DFT results

When Hf0.5Zr0.5O2 in the tetragonal P42/nmc structure with Sc replacing 6.25% of the cations, charge-balanced by vacancies on 1.56% of the O sites (Hf15Zr15Sc2O63 SQS supercell, one configuration, matched to the polar phase's (111) plane at -3% biaxial strain, own lowest-energy orientation) is calculated with r2SCAN (remark: the same calculation in r2SCAN+rVV10 missed its lab check; the tetragonal cell is distorted, and is tetragonal only on average), the orientationally averaged static dielectric constant, clamped cell is 21.4, the out-of-plane static permittivity at fixed strain, fourfold axis about 55° from the film normal is 17.5, the lowest principal clamped static permittivity ε^S is 16.4, the intermediate principal static dielectric constant at constant strain is 20.3 and the largest principal static ε_r at constant strain is 27.6.